Simulation summary

harmonic transition-state theory on RPBE//rev-vdW-DF2 run on scission of surface-bound W(CO)6 into surface-bound W(CO)5 and CO on W(110) (remark: the path may rise further; only an estimate, as no saddle converged; the reactant is unbound in this method, so this means little) finished: log10 of the forward rate constant in s⁻¹ (200 °C) = 1.2, log10 of the forward rate constant in s⁻¹ (300 °C) = 3.0, log10 of the forward rate constant in s⁻¹ (400 °C) = 4.3
PBEsol run on bcc Mo(110) / 3 atomic planes of N-terminated rock-salt TiN(111) / hcp Ru(0001) junction, bottom/middle/top, surface cell ratio 14:12:15, ε_max = 3.8%, in-plane rotation of close-packed rows between adjacent crystals 0° (lower interface), 19° (upper interface) (remark: the same calculation in r2SCAN missed its lab check; an idealized interface) finished: work of adhesion (between the lower Mo and the TiN) = 5.96 J/m², work of adhesion (between the TiN and the upper Ru) = 3.26 J/m²